Simulation summary

We ran RPBE//rev-vdW-DF2 on MoHCp adsorbed on Mo(111) (remark: the same calculation in rev-vdW-DF2 missed its lab check) and found that its formation energy (against Mo(s), CH4(g) and H2(g)) is 4.35 eV. When adsorbed CHC(CH)N on Si-terminated CoSi2(111) is calculated with RPBE//rev-vdW-DF2 (remark: the same calculation in rev-vdW-DF2 missed its lab check), the formation energy (against CH4(g), NH3(g) and H2(g)) is 5.72 eV. We ran rev-vdW-DF2 on the N(CH3)2/Cu(111) adsorption system (remark: this method missed its lab check) and found that its formation energy (against CH4(g), NH3(g) and H2(g)) is 1.94 eV. We ran DFT (r2SCAN) on molecular O2 at an interstitial site in a-In-Zn-O (In:Zn atomic ratio 5:1) (at a site beside a void where it rests at charge 0 as a triplet O2 molecule, with O bonded to no metal, and O bonded to In at 2.46 Å, Fermi level at the conduction band minimum, against O2 gas) (remark: a learned potential made the glass; not checked against measurements, and a related check on crystals missed; without dispersion; one site in one model; in a larger cell the conduction band may take its electrons) and found that its formation energy (charge -2) is 0.42 eV. We ran optB88-vdW//rev-vdW-DF2 on SiF adsorbed on Si/Ti-terminated C54-TiSi2(131) (axes a < b < c) (remark: the same calculation in rev-vdW-DF2 missed its lab check; some starts fell apart, so it may be short-lived) and found that its formation energy (against HF(g), SiH4(g) and H2(g)) is -1.90 eV. When substitutional F at the O site in amorphous InGaZnO4 (at an O site originally bonded to Ga at 1.89 Å, Ga at 1.89 Å, In at 2.20 Å, Fermi level at the conduction band minimum, against ½F2 and ½O2) is calculated with DD-PBE0 (remark: a learned potential made the glass; not checked against measurements; one site in one model), the formation energy (charge +1) is -0.43 eV and the formation energy (charge -1) is 0.13 eV. When V_O in a-In-Ga-Zn-O (In:Ga:Zn = 3:1:2) (mean over sites, Fermi level at the conduction band minimum, against ½O2) is calculated with hybrid DFT (HSE06) (remark: a learned potential made the glass; not checked against measurements; some of its traps are shallow in r2SCAN, and may ionise in a larger cell), the formation energy (charge 0) is 3.27 eV. When one F atom replacing one O atom in amorphous In-Ga-Zn oxide (In:Ga:Zn atomic ratio 1:4:1) (at an O site originally bonded to Ga at 1.81 Å, Ga at 1.93 Å, Ga at 1.94 Å, Fermi level at the conduction band minimum, against ½F2 and ½O2) is calculated with DFT (r2SCAN) (remark: a learned potential made the glass; not checked against measurements; one site in one model; the ion has left its site, so it's more like an interstitial near a neutral vacancy), the formation energy (charge -1) is 1.00 eV. When SiN adsorbed on Ir(211) is calculated with RPBE//rev-vdW-DF2 (remark: the same calculation in rev-vdW-DF2 missed its lab check), the formation energy (against NH3(g), SiH4(g) and H2(g)) is -0.92 eV. We ran HISS on F_i defect in amorphous In-Ga-Zn oxide, cation ratio In:Ga:Zn = 1:2:1 (at a site where it rests at charge -1 as a fluoride ion, with F bonded to In at 2.12 Å, Zn at 2.14 Å, Zn at 2.31 Å, Fermi level at the conduction band minimum, against ½F2) (remark: a learned potential made the glass; not checked against measurements; one site in one model) and found that its formation energy (charge -1) is -3.89 eV. When Ti(CH3)(NH2)Cp2 adsorbed on N/Ti-terminated TiN(100) is calculated with rev-vdW-DF2 (remark: this method missed its lab check), the formation energy (against Ti(s), CH4(g), NH3(g) and H2(g)) is 9.17 eV. When one Cl atom replacing one O atom in amorphous In-Ga-Zn oxide (In:Ga:Zn atomic ratio 10:1:1) (at an O site originally bonded to In at 2.01 Å, In at 2.12 Å, In at 2.14 Å, Fermi level at the conduction band minimum, against ½Cl2 and ½O2) is calculated with HISS (remark: a learned potential made the glass; not checked against measurements; one site in one model), the formation energy (charge +1) is 1.68 eV and the formation energy (charge -1) is 2.69 eV. When CH2CH adsorbed on Si-terminated hexagonal MoSi2(10-11) is calculated with optB88-vdW//rev-vdW-DF2 (remark: the same calculation in rev-vdW-DF2 missed its lab check), the formation energy (against CH4(g) and H2(g)) is 1.49 eV. When RuO(dmpd) adsorbed on Ru(10-11) (dmpd: 2,4-dimethylpentadienyl) is calculated with optB88-vdW//rev-vdW-DF2 (remark: the same calculation in rev-vdW-DF2 missed its lab check), the formation energy (against Ru(s), CH4(g), H2O(g) and H2(g)) is 4.31 eV. We ran hybrid DFT (HSE06) on H_i point defect near the interface of a-HfO2 on a-Al2O3 (0.8 Å into the amorphous Al2O3 from interface 2, bonded to 1 O at charge +1, bonded to 2 Hf at charge -1, Fermi level at the VBM of amorphous HfO2, against H2 molecules) (remark: one site in one model; not converged with the cell's size; not checked against measurements) and found that its formation energy (charge -1) is 3.77 eV. We ran DFT (r2SCAN) on F on O's site in amorphous In-Zn oxide (In:Zn = 2:1) (at an O site originally bonded to In at 2.04 Å, In at 2.05 Å, In at 2.11 Å, Fermi level at the conduction band minimum, against ½F2 and ½O2) (remark: a learned potential made the glass; not checked against measurements; one site in one model; the ion has left its site, so it's more like an interstitial near a neutral vacancy; in a larger cell the conduction band may take its electrons) and found that its formation energy (charge -1) is 0.61 eV. We ran RPBE//rev-vdW-DF2 on CHCHCCH adsorbed on Al-terminated θ-CuAl2(001) (remark: the same calculation in rev-vdW-DF2 missed its lab check) and found that its formation energy (against CH4(g) and H2(g)) is 5.80 eV. When CH3CNCH3/ScSi(010) (Sc/Si-terminated, axis convention c < a < b) is calculated with optB88-vdW//rev-vdW-DF2 (remark: the same calculation in rev-vdW-DF2 missed its lab check; the program warned about an electronic state), the formation energy (against CH4(g), NH3(g) and H2(g)) is 2.13 eV. When atomic C adsorbate/IrAl(110) (mixed Al/Ir termination) is calculated with rev-vdW-DF2 (remark: this method missed its lab check), the formation energy (against CH4(g) and H2(g)) is 2.43 eV. We ran rev-vdW-DF2 on the PH/Pt(111) adsorption system (remark: this method missed its lab check) and found that its formation energy (against PH3(g) and H2(g)) is -2.33 eV. We ran hybrid DFT (HSE06) on one F atom replacing one O atom in amorphous In-Ga-Zn oxide (In:Ga:Zn atomic ratio 1:1:4) (at an O site originally bonded to Zn at 1.91 Å, Zn at 1.95 Å, Zn at 1.96 Å, In at 2.18 Å, Fermi level at the conduction band minimum, against ½F2 and ½O2) (remark: a learned potential made the glass; not checked against measurements; one site in one model; includes a lasting rearrangement of the glass) and found that its formation energy (charge -1) is 1.11 eV. When a near-interfacial V_O center in the Al2O3 (amorphous)/β-Ga2O3(-201) stack (0.7 Å into the amorphous Al2O3 from interface 2, at a site bonded to 2 Al + 2 Ga, Fermi level at the VBM of β-Ga2O3, against O2 molecules) is calculated with DFT (r2SCAN) (remark: one site in one model; not checked against measurements), the formation energy (charge +1) is 2.88 eV and the formation energy (charge 0) is 5.71 eV. When the CH3N(C)CH2CNCH2/Co(0001) adsorption system is calculated with r2SCAN+rVV10//rev-vdW-DF2 (remark: the same calculation in rev-vdW-DF2 missed its lab check; its magnetic state may differ from rev-vdW-DF2's), the formation energy (against CH4(g), NH3(g) and H2(g)) is 7.20 eV. We ran HSE06 (relaxed in HSE06) on Cl_i defect in amorphous In-Ga-Zn oxide, cation ratio In:Ga:Zn = 2:3:1 (at a site where it rests at charge -1 as a chloride ion, with Cl bonded to In at 2.56 Å, In at 2.74 Å, Fermi level at the conduction band minimum, against ½Cl2) (remark: a learned potential made the glass; not checked against measurements; one site in one model; includes a lasting rearrangement of the glass) and found that its formation energy (charge -1) is -0.56 eV. We ran hybrid DFT (HSE06) on oxygen vacancy near the a-HfO2/a-InGaZnO4 interface (0.9 Å into the amorphous InGaZnO4 from interface 2, at a site bonded to 2 Ga + 1 Hf, Fermi level at the VBM of amorphous InGaZnO4, against O2 molecules) (remark: one site in one model; a nearby site is lower; a lower state of another sort isn't counted; a lower structure may be missing; not checked against measurements) and found that its formation energy (charge +2) is -2.59 eV. When F_i in amorphous Ga2O3 (at a site where it rests at charge -1 as a fluoride ion, with F bonded to Ga at 1.89 Å, Ga at 2.07 Å, Fermi level at the conduction band minimum, against ½F2) is calculated with HSE06 (relaxed in HSE06) (remark: a learned potential made the glass; not checked against measurements; one site in one model), the formation energy (charge -1) is -3.65 eV. When interstitial H near the interface of SiO2 on the polar faces of 4H-SiC (4.7 Å into the 4H-SiC from interface 2, the C face, (000-1), of 4H-SiC against SiO2, bonded to 1 C + 1 Si at charge +1, bonded to 3 Si at charge -1, Fermi level at the VBM of 4H-SiC, against H2 molecules) is calculated with DFT (r2SCAN) (remark: one site in one model; not checked against measurements), the formation energy (charge +1) is 1.03 eV, the formation energy (charge 0) is 2.87 eV and the formation energy (charge -1) is 3.79 eV. When CH3CH2CH2 adsorbed on Ru/Si-terminated CsCl-type RuSi(110) is calculated with rev-vdW-DF2 (remark: this method missed its lab check), the formation energy (against CH4(g) and H2(g)) is 1.73 eV. When SiH2/TiSi(210) (Si termination, lattice parameters b < c < a) is calculated with RPBE//rev-vdW-DF2 (remark: the same calculation in rev-vdW-DF2 missed its lab check), the formation energy (against SiH4(g) and H2(g)) is -0.17 eV. We ran hybrid DFT (HSE06) on molecular O2 at an interstitial site in a-In-Zn-O (In:Zn atomic ratio 1:3) (at a site beside a void where it rests at charge 0 as a triplet O2 molecule, with O bonded to Zn at 2.23 Å, and O bonded to In at 2.48 Å, Fermi level at the conduction band minimum, against O2 gas) (remark: a learned potential made the glass; not checked against measurements, and a related check on crystals missed; without dispersion; one site in one model) and found that its formation energy (charge 0) is 2.00 eV, its formation energy (charge -1) is 0.80 eV and its formation energy (charge -2) is 0.64 eV. We ran RPBE on r2SCAN geometries on the Vac_W^{0} defect in ditungsten nitride (I41/amd, tetragonal) (remark: not checked against measurements; may be off by 1 eV or more, as the host rearranges round the W vacancy; the host's order may not be its lowest; two searches gave different forms of the vacancy; the vacancy reconstructs) and found that its formation energy (against bulk W) is -2.82 eV. When adsorbed CH2CH on Al-terminated RuAl(100) is calculated with optB88-vdW//rev-vdW-DF2 (remark: the same calculation in rev-vdW-DF2 missed its lab check), the formation energy (against CH4(g) and H2(g)) is 2.05 eV.